Simulation summary

amorphous HfO2 with 6.7 OH per 100 Å² of surface, Ge2H6 adsorbed, 1.19 nm² periodic slab model; rev-vdW-DF2//r2SCAN+rVV10 (remark: not checked against measurements; one patch of a glass that a learned potential made); E_ads of the molecule (negative = bound) -0.50 eV
bare Cu(111), tricarbonyl(trimethylenemethane)ruthenium adsorbed on a full inhibitor layer of imidazole (bound by imidazole → C3H3N2* + ½ H2; 6.1 per nm²), 1.48 nm² cell; r2SCAN+rVV10 (remark: not checked against measurements); E_ads of the molecule (negative = bound) -0.45 eV
clean (0001) facet of Ru, bis(diethylamino)silane adsorbed on a full inhibitor layer of butanethiol (bound by BuSH → C4H9S* + ½ H2; 5.7 per nm²), less one molecule per cell,, 1.57 nm² periodic slab model; rev-vdW-DF2//r2SCAN+rVV10 (remark: not checked against measurements); E_ads of the molecule (negative = bound) -0.59 eV
clean TiN (100) facet, TiI4 adsorbed on a full inhibitor layer of aniline (bound by aniline → C6H6N* + ½ H2; 4.5 per nm²), 1.78 nm² periodic slab model; r2SCAN+rVV10 (remark: not checked against measurements); E_ads of the molecule (negative = bound) -0.53 eV
H-passivated Si(100)-2×1 with each dimer atom bonded to one H, H2O adsorbed on a full inhibitor layer of butylphosphonic acid (bound by BuPO3H2 + H* → PC4H10O3* + H2; 5.1 per nm²), 1.18 nm² periodic slab model; rev-vdW-DF2//r2SCAN+rVV10 (remark: r2SCAN+rVV10 missed its lab check on layers' densities and losses); E_ads of the molecule (negative = bound) -0.36 eV
clean (110) facet of Mo, H2 adsorbed on a full inhibitor layer of C6H6 (bound by C6H6 → C6H5* + ½ H2; 2.6 per nm²), 1.54 nm² periodic slab model; RPBE//r2SCAN+rVV10 (remark: r2SCAN+rVV10 missed its lab check on layers' densities and losses); E_ads of the molecule (negative = bound) 0.07 eV
amorphous SiO2 with 4.1 OH per 100 Å² of surface, bis(cyclopentadienyl)dihydridomolybdenum adsorbed on a full inhibitor layer of acetic acid (bound by AcOH + OH* → C2H3O2* + H2O; 3.4 per nm²), 1.45 nm² periodic slab model; rev-vdW-DF2//r2SCAN+rVV10 (remark: not checked against measurements; one patch of a glass that a learned potential made; the slab has a lower form); E_ads of the molecule (negative = bound) -0.67 eV
bare W(110), bis(acetylacetonato)dioxomolybdenum adsorbed on a full inhibitor layer of (dimethylamino)trimethylsilane (bound by SiMe3(NMe2) → SiC5H14N* + ½ H2; 2.0 per nm²), 1.48 nm² cell; r2SCAN+rVV10 (remark: not checked against measurements; the inhibitors move aside, over an unknown barrier); E_ads of the molecule (negative = bound) -2.66 eV
amorphous Si3N4 with 4.3 NH2 and 4.3 NH per nm², carrying the product of N-H* + Ru(cymene)(chd) → N-Ru(cymene)(chd·H)*, H2 adsorbed, 1.16 nm² periodic slab model; r2SCAN+rVV10 (remark: not checked against measurements; one patch of a glass that a learned potential made; the reference surface relaxed to a lower form; the slab has a lower form); E_ads of the molecule (negative = bound) -0.11 eV
Co(0001), with a full layer of H in fcc hollows, MoF6 adsorbed, 0.84 nm² cell; RPBE//r2SCAN+rVV10 (remark: not checked against measurements; crowded by its periodic images; the adsorbed molecule is an ion); E_ads of the molecule (negative = bound) 0.01 eV
clean (111) facet of Ir, tetrakis(dimethylamido)hafnium adsorbed on a full inhibitor layer of aniline (bound by aniline → aniline*; 1.3 per nm²), 1.59 nm² periodic slab model; rev-vdW-DF2//r2SCAN+rVV10 (remark: not checked against measurements); E_ads of the molecule (negative = bound) -1.08 eV
amorphous WO3 with 4.1 OH per nm² (a model of tungsten's native oxide), carrying the product of O-H* + Ru(cymene)(chd) → O-Ru(chd)(cymene·H)*, H2 adsorbed, 1.46 nm² periodic slab model; r2SCAN+rVV10 (remark: not checked against measurements; one patch of a glass that a learned potential made); E_ads of the molecule (negative = bound) -0.06 eV